First-principles data

Calculations on ScNiSi2 in Cmcm, no. 63 with r2SCAN, from the optical spectrum yield a Drude plasma frequency of 4.59 eV.

With r2SCAN, we obtain for Cu3S2 in P6_3/mmc, no. 194 an energy above the lowest-energy combination of other phases of 35 meV atom⁻¹ and a N(EF) of 0.51 per eV per atom.